DFT results

Crystal & Case & Method & Remark & Result \\
\hline
Ga₂O₃ (amorphous) & one triplet O2 molecule, at rest in the lowest-energy site of one cell, centered 2.13 Å from the nearest atom of the pristine glass, shortest O–O contact 2.50 Å & r2SCAN+rVV10 & a learned potential made the glass; bonds of the glass change; the search can miss sites where the gas takes an electron or reacts & harmonic wavenumber ν̃ of the highest-frequency guest mode in a rigid glass matrix 1590 1/cm; 2nd highest guest harmonic frequency in the frozen-host approximation 260 1/cm; rigid-host harmonic frequency ω of guest mode 3 (in descending order of frequency) 210 1/cm; 4th highest harmonic eigenfrequency of the guest with the glass immobilised 190 1/cm; 5th highest harmonic eigenfrequency of the guest with the glass immobilised 150 1/cm; 6th highest harmonic eigenfrequency of the guest with the glass immobilised 120 1/cm \\
GeSe₂ (amorphous) & one He atom, most favorable site in one cell, center to nearest glass atom 3.45 Å before insertion, shortest contact after insertion 3.47 Å for He–Se, no thermal motion & r2SCAN+rVV10 & a learned potential made the glass & harmonic wavenumber ν̃ of the highest-frequency guest mode in a rigid glass matrix 130 1/cm; 2nd highest guest harmonic frequency in the frozen-host approximation 70 1/cm \\
amorphous MgAl2O4 & one H2O molecule, at one cell's lowest site, centred 2.03 Å from the nearest atom of the undisturbed glass, closest contact H to O 1.47 Å, at rest & r2SCAN+rVV10 & a learned potential made the glass; bonds of the glass change; for the intact gas, which may also react with the glass & 7th highest harmonic eigenfrequency of the guest with the glass immobilised 490 1/cm; 8th highest harmonic eigenfrequency of the guest with the glass immobilised 400 1/cm; 9th highest harmonic eigenfrequency of the guest with the glass immobilised 300 1/cm \\